a-InGaO (In:Ga = 1:5), Ga atom (bonded to 4 O; 3.88 Å from the defect) at an O vacancy holding two H (charge +2; as one H on metal and a hydroxyl; the missing O was bonded to 3 Ga; nearest metals Ga at 1.9 Å, Ga at 1.9 Å, Ga at 3.1 Å, Ga at 3.8 Å and Ga at 3.9 Å) by HSE06 on r2SCAN geometries (remark: such values missed their lab check; a learned potential made the glass) -> ⁷¹Ga quadrupole coupling C_Q (eQV_zz/h) 23.4 MHz
clean Ge(100)-p(2×2) surface with asymmetric dimers, C atom (bonded to 3 H and C) of intact adsorbed EtCOOH, at a coverage of 0.78/nm² by HSE06 ΔSCF on r2SCAN+rVV10 geometries (remark: not checked against measurements) -> C 1s core-level shift relative to C bonded to 3 H and C in gas-phase EtCOOH -0.75 eV
a-InGaZnO (In:Ga:Zn = 3:2:1), O atom (neighbours Ga at 1.97 Å (which has 5 O), In at 2.15 Å (6 O), Zn at 2.16 Å (4 O), Ga at 2.27 Å (5 O); 2.45 Å from the defect) at an O vacancy with one H 3.5 Å away (charge -1; as H on metal; the missing O was bonded to 1 Ga and 3 Zn; the metals nearest to the vacant site are Zn at 1.5 Å, Ga at 1.7 Å, Zn at 2.0 Å, In at 3.3 Å and Ga at 3.5 Å) by r²SCAN (remark: not checked against measurements; a learned potential made the glass; metals trap two of the electrons, and in HSE06 such forms are almost never as stable as charge +1; without the cell's charged background, about 0.2 eV higher per unit of positive charge; with the core hole its sign may differ) -> initial-state O 1s core-level shift (CLS) from the mean O binding energy in the defect-free film 0.23 eV, initial-state oxygen 1s core-electron binding energy minus that of the same atom without the defect 0.46 eV
pristine (10-10) face of AlN, ordered monolayer of the amine C10H6F17N (R-NH2 → RNH2*, R = 1H,1H,2H,2H-perfluorodecyl) by r2SCAN+rVV10 on rev-vdW-DF2 geometries (remark: this kind of calculation missed its lab check; at one density or more, protons moved, so the layer isn't quite the equation's product) -> surface coverage that minimizes the energy per molecule (out of 2.16, 2.59 and 3.24) 2.16 molecules/nm²
amorphous InGaZnO4 surface with an OH density of 6.9 nm⁻², reaction O-AlMeCl* + H2O → O-AlCl(OH)* + CH4 (co-reactant's ligand exchange; following O-H* + AlMe2Cl → O-AlMeCl* + CH4; the grafted Al is bonded to one O and one OH of the surface), A = 1.16 nm² per surface cell by rev-vdW-DF2//r2SCAN+rVV10 (remark: r2SCAN+rVV10 missed its lab check on barriers; a higher saddle may lie on the way; one patch of a glass that a learned potential made; other bonds change too; the barrier may be largely the molecule's release from another site) -> forward barrier, highest climb from a minimum to a saddle point 1.25 eV, ETS relative to separated reactants 0.46 eV, reverse activation barrier, largest minimum-to-saddle rise 1.99 eV
O interstitial at SiO2/polar GaN interfaces, depth 0.1 Å in GaN from interface 1 between Ga-face (0001) GaN and SiO2, coordinated by 2 Si at q = 0, by 2 Ga at q = -2 by r²SCAN (remark: one site in one model; shallow levels aren't counted; the defect moves or rebonds away from this site) -> energetically favoured charge state with EF at the top of the GaN valence band 0.00 e, q(EF = E_CBM), GaN -2 e
reaction CH3OH* → CH3O* + H* on Mo(110) with 1.1 toluene per nm² preadsorbed, in-plane cell area 1.75 nm² by r2SCAN+rVV10//rev-vdW-DF2 (remark: the same calculation in rev-vdW-DF2 missed its lab check on clean surfaces' barriers; the clean surface's cell may differ in width) -> ΔETS relative to the clean surface (gas-phase reference for both) 0.10 eV
β-Si3N4(0001) with 6.0 NH2 and 6.0 NH per nm², band of the antisymmetric N-H stretch of weakly hydrogen-bonded NH2 bonded to Si (one mode per cell) at the reacting site before the step N-HfCl(NH2)2* + NH3 → N-Hf(NH2)3* + HCl (earlier: HfCl4 binds at N-H and loses Cl as HCl, then NH3 replaces the grafted group's Cl with NH2, releasing HCl (twice)), 1.5 nm² cell by r2SCAN+rVV10 (remark: such values missed their lab check in r2SCAN+rVV10) -> ν̃_harm 3591 cm⁻¹, harmonic wavenumber after deuteration (H → D) 2645 cm⁻¹
beta-Ga2O3 (C2/m), Fe on Ga's site next to In on Ga's site, charge 0, spin 5/2, on the Ga site with 6 O at a mean 2.00 Å and the Ga site with 6 O at a mean 2.00 Å, about C1 symmetry, nucleus: Fe with 6 O at 1.94 to 2.12 Å, part of the defect and with the most spin by DD-PBE0 on HSE06 geometries -> spin density integrated over the atom's Voronoi cell 4.319 electrons
quartz (silica) (P3221, trigonal), K_i–Al_Si, charge +1, spin 1/2, about C1 symmetry, nucleus: O with 1 Si at 1.63 Å, 1 Al at 1.75 Å and 1 K at 2.87 Å, 2.37 Å from the atom with the most spin by r2SCAN on HSE06 geometries (remark: HSE06, which gave the structure, may spread the hole too far; in a test radical the isotropic part was over 25% off the all-electron value) -> ¹⁷O Fermi contact term -47.3 MHz, ¹⁷O dipolar hyperfine coupling T (A∥ = a_iso + 2T) -55.6 MHz
reaction SiH2I2* → SiHI2* + H* on Si-terminated IrSi(011) (axes b < a < c) precovered with 4.4 PF3 per nm², in-plane cell area 1.57 nm² by r2SCAN+rVV10//rev-vdW-DF2 (remark: not checked against measurements; an adsorbed state may be short-lived) -> reaction energy relative to isolated adsorbed species, without coadsorbate interactions -0.20 eV
MgZnO2 (Pmc21) with 12.5% of the Mg sites occupied by Nb (2.6×10²¹ cm⁻³), periodically doped ordered alloy, neutral impurities, r2SCAN cell parameters from before doping, excluding SOC by LAK on r2SCAN geometries (remark: the same calculation in HSE06 missed its lab check) -> computed Δ(EC − EV) on doping for the host-like band edges 0.054 eV
pristine (110) face of NiAl, ordered monolayer of the sulfonic acid C18H38O3S (R-SO3H → RSO3* + ½ H2, R = octadecyl), 3.46 × 10¹⁴ molecules/cm², 2 per cell by rev-vdW-DF2 (remark: this kind of calculation missed its lab check; such tilts were far too large) -> mean polar angle of the tail axes w.r.t. the surface normal 53.5 °
InN (10-10) surface, otherwise clean, reaction NH2* → NH* + H* (decomposition of an adsorbed fragment; the group's H moves to a surface N atom that is three or more bonds from its site, and its N atom bonds to a surface In atom that is two bonds from its site) at two bonded surface atoms (In-NH2 and N-H), A = 1.61 nm² per surface cell by HSE06-D3(BJ)//r2SCAN+rVV10 (remark: not checked against measurements; the surface rearranged as it relaxed) -> ΔrE 0.19 eV
rutile TiO2 with 3 Ti replaced by V and 1 by Li in a supercell of 16 formula units, minimum-energy configuration among those examined, no residual stress, sp. gr. Cm, rutile parent-cell axes (a ≤ b) by DFT-LDA (remark: not checked against measurements) -> lattice parameter a 4.548 Å, lattice parameter b 4.548 Å, c-axis lattice constant 2.901 Å, cell volume per formula unit 30.01 Å3, largest deviation of α, β or γ from 90° 0.7 °
gas-phase dissociative ionization e⁻ + Ti(OtBu)4 → Ti(OtBu)3 + OtBu⁺ (rearranged) + 2 e⁻ by PBE0-D3(BJ)//ωB97X-D3(BJ) (remark: not checked against measurements) -> thermochemical threshold at 0 K 9.98 eV
chlorine substituting for oxygen in amorphous gallium zinc oxide with Ga:Zn = 5:1, charge +1, as a chloride ion, with Cl bonded to Ga at 2.16 Å, Ga at 2.30 Å by r²SCAN (remark: a learned potential made the glass) -> ω_max of the defect (harmonic, host fixed) 350 cm⁻¹, Bader partial charge on that chlorine -0.55 e
hafnium carbide (Fm-3m, cubic), migration of the W interstitial by PBEsol on r2SCAN geometries (remark: not checked against measurements) -> 3D migration barrier 1.00 eV, formation energy of the highest transition state for W migration, referenced to bulk W 11.27 eV
a-InGaO (In:Ga = 1:1), In atom (neighbours O at 2.07, 2.13, 2.14, 2.18, 2.22 and 2.45 Å; nearest metal Ga at 2.99 Å), undefected host, quenched structure no. 7 by r²SCAN (remark: not checked against measurements; a learned potential made the glass) -> initial-state In 1s core-level shift (CLS) from the mean In binding energy in the defect-free film -0.18 eV
Si dangling bond with one O and two C back-bonds close to the interface between a SiO2 overlayer and 3C-SiC(001), 0.8 Å into the 3C-SiC from interface 1 by HSE (remark: one site in one model; this method failed its lab check) -> transition level above valence band of 3C-SiC (+1/0) 1.74 eV
a-InGaZnO (In:Ga:Zn = 1:3:6), O atom (neighbours Ga at 1.78 Å (which has 4 O), Zn at 1.89 Å (4 O), Zn at 1.94 Å (4 O); H at 2.30 Å; 2.3 Å from the defect) at interstitial H (charge -1; as H on metal; nearest metals Zn at 1.6 Å, Zn at 1.8 Å, Zn at 2.6 Å, Ga at 2.9 Å and Ga at 3.4 Å) by r²SCAN (remark: such values missed their lab check; a learned potential made the glass; usually not the lowest form at this charge; includes a lasting rearrangement of the glass) -> ¹⁷O NMR quadrupolar coupling parameter C_Q 5.37 MHz, asymmetry parameter η of the electric field gradient tensor 0.42
gallium phosphide (F-43m, cubic), knocked-on phosphorus atom, 4-fold coordinated by Ga, 144 atoms in the cell, 0 K, knock-on direction ≈3° from [111] and 68° from an outward bond vector, Ga atom 4.0 Å ahead and 2.0 Å off that line, one run with recoil energy 11.9 eV by r2SCAN molecular dynamics -> number of gallium vacancies remaining 0.00, number of phosphorus vacancies remaining 0.00, number of displaced atoms remaining (interstitial, off-site or antisite) 2, number of atoms that replaced another atom of the same element 1, final displacement of the primary knock-on atom 3.6 Å
a-InGaZnO (In:Ga:Zn = 2:3:1), Ga atom (bonded to 4 O; 3.92 Å from the defect) at interstitial H (charge -1; as a hydroxyl; nearest metals In at 2.6 Å, In at 2.7 Å, In at 2.7 Å, In at 2.8 Å and In at 2.9 Å) by r²SCAN (remark: such values missed their lab check; a learned potential made the glass; it may ionize in a larger cell; metals trap two of the electrons, and in HSE06 such forms are almost never as stable as charge +1; includes a lasting rearrangement of the glass) -> ⁷¹Ga quadrupole coupling C_Q (eQV_zz/h) -12.4 MHz, asymmetry parameter η of the electric field gradient tensor 0.49
Al(CH2CHCH2)Cl2(ads) on Ni2Al3(10-11) with Al termination by rev-vdW-DF2 (remark: this method missed its lab check on binding energies) -> harmonic free energy of adsorption at 10 Pa and 200 °C -1.32 eV, harmonic free energy of adsorption at 10 Pa and 300 °C -1.01 eV, harmonic free energy of adsorption at 10 Pa and 400 °C -0.70 eV
Zn-Sn co-doped h-BN-like GaN (12.5% Zn, 12.5% Sn of cation sites), constrained to be planar, fully relaxed Ga36Zn6Sn6N48 supercell, one special quasi-random structure by r²SCAN (remark: not checked against measurements) -> relative energy (wurtzite phase = 0) 405.3 meV per formula unit
reaction IrO(chd)* → Ir(chd)* + O* on Ir(211), chd: 1,3-cyclohexadiene by harmonic transition-state theory on rev-vdW-DF2 (remark: this method missed its lab check on barriers; an adsorbate's ring lies on the surface, and has nearly left its metal; the saddle has no imaginary mode on a rigid slab) -> log10 of the forward rate constant in s⁻¹ at 200 °C 9.4, log10 of the forward rate constant in s⁻¹ at 300 °C 10.0, log10 of the forward rate constant in s⁻¹ at 400 °C 10.4
gas-phase formation of Ti(NH2)2F2 and HF from Ti(NH2)F3 and NH3 by protonolysis by PBE0-D3(BJ)//ωB97X-D3(BJ) (remark: the same calculation in ωB97M-V missed its lab check on transition metals' reaction enthalpies) -> 298 K reaction enthalpy 96.2 kJ/mol
Si–Si oxidation by ClO⁻(aq) in silicon modeled as the SiH2(OH)-SiH3 cluster, single-step oxidation in 1 M etchant, 3 extra water molecules treated explicitly by ωB97M-V/C-PCM//B3LYP-D4 (remark: this method missed its lab check; only the oxidant's O transfer was searched, and its Cl transfer may be much faster) -> ΔG‡(25 °C, largest rise from reactants or any earlier minimum) 35.4 kJ/mol, log10 of the pseudo-first-order Eyring rate constant per bond in s⁻¹ at 25 °C and 1 mol/L etchant 6.6
monolayer of MoS2, then modified (S replaced by Cl: 2.9 per nm²), recoil ejection of MoCl2 from the surface, kick along the outward normal to the group MoCl2 as a whole with ligands that it shared with its neighbours, which has 4 Mo-S and 4 Cl-Mo bonds to the surface and whose Mo lies 1.90 Å below the highest atom, 1.40 nm² cell at 0 K, one trajectory after a recoil of 13.12 eV by r2SCAN molecular dynamics -> m(MoCl2) within the atomic spheres at t = 14.8 fs 0.48 μ_B, m(MoCl2) within the atomic spheres at t = 30.71 fs 1.51 μ_B, m(MoCl2) within the atomic spheres at t = 49.44 fs 2.28 μ_B, m(MoCl2) within the atomic spheres at t = 72.46 fs 2.34 μ_B, m(MoCl2) within the atomic spheres at t = 97.45 fs 2.46 μ_B, m(MoCl2) within the atomic spheres at t = 125.57 fs 2.77 μ_B
diamond cubic Si (Fd-3m), Bi on Si's site next to interstitial N, charge +1, spin 1/2, about Cs symmetry, nucleus: Si with 4 Si at 2.34 to 2.36 Å, 5.73 Å from the atom with the most spin, mean of 2 alike by HSE (remark: sensitive to the k-mesh) -> spin density integrated over the atom's Voronoi cell 0.010 electrons, integrated s spin density inside the atomic PAW sphere 0.001 electrons, net p-electron spin within the atom's projector augmented-wave sphere 0.003 electrons
ordered Ga0.25Al0.75P (P-43m, cubic), Ce_Al, alloy with ordered site occupancies by r2SCAN with HSE06 band edges (remark: not checked against measurements) -> 0–0 transition energy for electron capture starting from charge state +1 1.66 eV, Franck-Condon shift dFC for capture of an electron by a center of charge +1 0.24 eV, average vibrational quantum for electron capture by a centre of charge +1 35 meV, classical barrier for electron capture by multiphonon emission at a center of charge +1 2.11 eV, emission FWHM at room temperature for electron capture in charge state +1 0.28 eV
a-InGaO (In:Ga = 3:1), O atom (bonded to 2 In and 1 Ga at 1.93 to 2.07 Å), undefected host, quenched structure no. 5 by r2SCAN with semicore states (remark: such values missed their lab check; a learned potential made the glass) -> ¹⁷O NMR quadrupolar coupling parameter C_Q 3.65 MHz